{"compound": "bare W(110) vs. amorphous Si3N4, NH2 and NH densities 4.3 and 4.3 nm⁻²", "system": "initial uptake of tricarbonyl(cycloheptatriene)molybdenum after the inhibitor acetylacetone (enol) (100 Pa; a full layer wherever it stays), 10 Pa precursor partial pressure", "method": "transition-state theory on r2SCAN+rVV10 (no better than guessing on published processes)", "remark": "this method missed its lab check on sticking probabilities; first steps on ideal surfaces, not a film's selectivity; one patch of a glass that a learned potential made; the slab has a lower form; this approach missed its lab check on selectivity; uptake on W(110) is rough", "log10 of the relative uptake rate on W(110) versus Si3N4 at 150 °C": -8.3, "log10 of the relative uptake rate on W(110) versus Si3N4 at 250 °C": -7.3, "log10 of the relative uptake rate on W(110) versus Si3N4 at 350 °C": -6.6}